At the GGA-PBEsol level, LuAsO4 in I41/amd shows a median photon energy of the optical transitions of 9.491 eV. According to GGA-PBEsol, LiNbO2 in P63/mmc (uniaxial strain ε = -2.4% along [11-20]) has an average electron effective mass of 1.33 mₑ.